Calculated properties

formula  symmetry  case  expt.  method  remark  result
CrCS  Pmn21  -0.5% uniaxial strain along [001]  -  LDA  -  DOS near EF (about ±0.2 eV) 0.638 states/eV per atom
AuCu2Ti  F-43m  -  -  PBEsol  -  DOS near EF (about ±0.2 eV) 0.783 states/eV per atom; Fermi-surface average of vF 3.270 10⁵ m/s
half-Heusler MgCuBi  F-43m  -  -  PBEsol  -  DOS near EF (about ±0.2 eV) 0.186 states/eV per atom; Fermi-surface average of vF 8.001 10⁵ m/s; ħω_p (directional average) 3.818 eV; directionally averaged resistivity–mean free path product 27.52 10⁻¹⁶ Ω m²
indium bismuthide  Immm  -  -  r2SCAN  -  DOS near EF (about ±0.2 eV) 0.401 states/eV per atom; Fermi-surface average of vF 12.45 10⁵ m/s
Na2Mn2AsSb  P4mm  -  -  PBEsol  not the ground state  DOS near EF (about ±0.2 eV) 0.617 states/eV per atom; spin polarization around the Fermi energy -22.46 %; largest local spin magnetic moment μ_spin 2.176 μB
Cu3Au-type Ag3Au  -  -  -  AM05  -  DOS near EF (about ±0.2 eV) 0.307 states/eV per atom; Fermi-surface average of vF 10.70 10⁵ m/s; Hill shear modulus 36.44 GPa; Young's modulus E in the Hill approximation 99.38 GPa; c11 144.8 GPa; c12 109.6 GPa
Ni2TeSe  P-6m2  in the Cu2TeSe lattice  -  revTPSS  -  DOS near EF (about ±0.2 eV) 0.763 states/eV per atom; Fermi-surface average of vF 3.675 10⁵ m/s
HfTi3Si4  Pmmm  -  -  LDA  -  DOS near EF (about ±0.2 eV) 0.532 states/eV per atom
RhCu  Pmma  -  -  revTPSS  -  DOS near EF (about ±0.2 eV) 1.114 states/eV per atom; Fermi-surface average of vF 2.863 10⁵ m/s; spin polarization around the Fermi energy -23.16 %; largest local spin magnetic moment μ_spin 0.749 μB
B2 cobalt aluminide  Pm-3m  -  -  PBEsol  -  DOS near EF (about ±0.2 eV) 0.428 states/eV per atom; Fermi-surface average of vF 3.184 10⁵ m/s
IrAsF  P3m1  at 2 GPa  -  PBEsol  -  DOS near EF (about ±0.2 eV) 0.968 states/eV per atom; Fermi-surface average of vF 2.237 10⁵ m/s
Ir2RhCoAl4  P4/mmm  -  -  r2SCAN  -  DOS near EF (about ±0.2 eV) 0.180 states/eV per atom; spin polarization around the Fermi energy 34.35 %; largest local spin magnetic moment μ_spin 0.941 μB
cubic perovskite strontium ferrate(IV)  -  -  ordered moment = 2.7 μB (perovskite, for Fe, 77 K, helical spin structure)  r2SCAN  -  DOS near EF (about ±0.2 eV) 0.171 states/eV per atom; spin polarization around the Fermi energy -1.35 %; largest local spin magnetic moment μ_spin 3.281 μB
MgSiPAs  R3m  ε_biax = +3% in the (0001) plane, all other strains zero  -  LAK  -  DOS near EF (about ±0.2 eV) 0.150 states/eV per atom; Fermi-surface average of vF 2.681 10⁵ m/s; half-trace of the in-plane stress tensor (compression negative) 3.781 GPa
cubic LaCoO3  Pm-3m  at 5 GPa  -  PBEsol  -  DOS near EF (about ±0.2 eV) 0.816 states/eV per atom; spin polarization around the Fermi energy -80.06 %
dicalcium stannide  P63/mmc  in the Ca2Ge lattice  -  PBE+SOC  -  DOS near EF (about ±0.2 eV) 0.088 states/eV per atom